Within r2SCAN meta-GGA, an O atom (bonded to 1 In, 1 Ga and 1 Zn; 3.83 Å from the defect) at interstitial H (charge +1; as a hydroxyl; nearest metals In at 2.5 Å, In at 2.6 Å, Ga at 2.9 Å, In at 3.2 Å and In at 3.5 Å) in low-density amorphous InGaZnO$_4$ (5.53 g/cm³) (remark: such values missed their lab check; a learned potential made the glass) is found to have a NQCC C_Q for ¹⁷O of 5.67 MHz and a η (EFG) of 0.18. Within PBE0-D3(BJ)/SMD//B3LYP-D4 with no outer waters, the aqueous conversion of [Cd(H3SiO4)2(H2O)4] (octahedral, singlet, ligand bound by 2 O, protonated at O ×6) to [Cd(H3SiO4)2(H2O)3] (trigonal bipyramidal, singlet, ligand bound by 2 O, protonated at O ×6) (balanced by liquid water; ligand, in any protonation state: silicate) (remark: not checked against measurements) is found to have a standard-state Gibbs free energy change (25 °C) of 6.1 kJ mol⁻¹. Within PBEsol on rescaled r2SCAN geometries, cleavage through a sheet of Sn on Ge sites in the (111) plane of germanium [Fd$\bar{3}$m, #227] (1.79 Sn per nm² or 1 per 4 primitive cells of the plane, neutral cell, cut between atomic planes 2.46 Å apart) (remark: not checked against measurements) is found to have a change in the work of rigid separation from the pure host value, per tin atom of -0.21 eV, a σ$_{max}$ of the rigid traction–separation curve (estimated at the r²SCAN peak position) of 15.4 GPa and a relative change in maximum cleavage stress with respect to the pristine crystal, estimated at the separation where the r²SCAN traction peaks of -2.7 %. Within HSE06 hybrid DFT, Mg on Zn's site next to a vacancy of O in wurtzite ZnO [P63mc] (net spin 1 μB at charge +1 and 0 μB at charge 0) (remark: one charge is never the lowest (negative U); the pair isn't bound at some charges) is found to have an offset ΔQ of the potential energy curve minima for charge states +1 and 0 of 5.03 amu^½ Å and a largest single-atom relaxation between charge states +1 and 0 of 0.33 Å. Within PBEsol ΔSCF on r2SCAN+rVV10 geometries, a C atom (in a molecule with no bond to the surface; bonded to H, 2 C and Hf; one of 5 alike) of intact adsorbed HfCp(NMe2)3 on β-Si$_3$N$_4$(0001) slab terminated by 6.0 NH$_2$ and 6.0 NH per square nanometer of surface (coverage 0.67 per nm²) (remark: its lab check passed, but had no case like this) is found to have a C 1s core-level binding energy (CLBE, from the surface's pre-adsorption vacuum level, aligned to one measured peak) of 289.19 eV. Within HSE06 hybrid DFT, Pd on Al's site in α-Al2O3 [R-3c] (charge 0, spin 1/2, about C1 symmetry, nucleus: Al with 6 O at 1.85 to 1.98 Å, 2.81 Å from the atom with the most spin) (remark: the isotropic part lacks core polarization) is found to have a ²⁷Al Fermi contact coupling A$_{iso}$ of -5.03 MHz and a b(²⁷Al) = (A$_∥$ − A$_{iso}$)/2 of 0.62 MHz. Re on Ta's site in Ta3N5 [Cmcm] (on the 8f site with 6 N neighbours at a mean 2.09 Å) was studied in HSE06 hybrid DFT, where its Re–N nearest-neighbour bond length for charge +2 equals 1.73 Å, its Re off-site displacement, q = +2 equals 0.13 Å, its Re–N nearest-neighbour bond length for charge +1 equals 1.73 Å, its Re off-site displacement, q = +1 equals 0.12 Å, its Re–N nearest-neighbour bond length for charge 0 equals 1.92 Å and its Re off-site displacement, q = 0 equals 0.05 Å. Within transition-state theory on r2SCAN+rVV10, the reaction Zn(C2H5)2(g) + H* → ZnC2H5* + C2H6(g) (exchange with a surface group; the molecule's C atom bonds to the surface group's H atom, and the rest of the molecule stays on the surface) at a surface N atom on H-terminated GaN(000$\bar{1}$) (H on three top atoms in four, 1.05 nm² cell) (remark: not checked against measurements) is found to have a log10 r (r in s⁻¹ per free site), from the gas phase at 1 Torr and 700 °C of 1.2, a log10 r (r in s⁻¹ per free site), from the gas phase at 1 Torr and 900 °C of 1.1, a log10 r (r in s⁻¹ per free site), from the gas phase at 1 Torr and 1100 °C of 1.1, a log k (base 10, s⁻¹) referenced to the adsorbed state, T = 700 °C of 7.3, a log k (base 10, s⁻¹) referenced to the adsorbed state, T = 900 °C of 8.1 and a log k (base 10, s⁻¹) referenced to the adsorbed state, T = 1100 °C of 8.8. ferroelectric orthorhombic (Pca2_1) Hf$_{0.5}$Zr$_{0.5}$O$_2$ with 3.12% uncompensated oxygen vacancies (per O site) ((111) film at 0% biaxial strain, one quasi-random Hf16Zr16O62 cell, uniform polarization reversal with the polar and spacer layers swapping roles) was studied in HSE06 on r2SCAN+rVV10 geometries, where its computed bandgap energy (at the transition state) equals 2.0 eV. Within HSE06//r2SCAN+rVV10, the removal of one surface atom as SiF4(g) on pristine (2×2) adatom–rest-atom Si(111) slab after HF adsorption at 3.9 per nm² (1.53 nm² cell) (remark: not checked against measurements; a rebuilt layer, which a real surface needn't reach; an upper bound) is found to have an energy required for removal at the least strongly held site found, any ligands being taken from the surface of 2.05 eV. Within HISS, a regular As-As bond near the interface of Al2O3 on As-terminated GaAs(001) (1.5 Å into the GaAs from interface 2, the lower As-terminated (001) face of GaAs against Al2O3, total charge +1, reaction: among the atoms of As-H-As, a step that breaks As-H, As-As and O-Al and forms As-As, As-Al and O-H) (remark: one path at one site in one model; an end point may not be fully relaxed; the products have a lower arrangement; not checked against measurements) is found to have a reaction energy of 2.16 eV. An O vacancy holding one H (charge 0; with one electron trapped on metals) in amorphous InZnO_x (In/Zn = 5/1) was studied in r2SCAN meta-GGA (remark: not checked against measurements; a learned potential made the glass; such forms are almost never the stable ones; most sites may ionize in a larger cell; some sites ionize in HSE06; some sites have a separate and much higher structure than the next lower charge's), where its rms width of the whole ESR spectrum from In, Ga and H hyperfine splittings (mean of 7 sites) equals 300.7 mT, its lowest root-mean-square width of the overall ESR hyperfine envelope from In, Ga and H nuclei among 7 sites equals 168.8 mT, its SD of the complete ESR hyperfine pattern from In, Ga and H (maximum of 7 sites) equals 427.3 mT and its spread in overall ESR rms width from combined In, Ga and H hfs (1σ over 7 sites) equals 97.8 mT.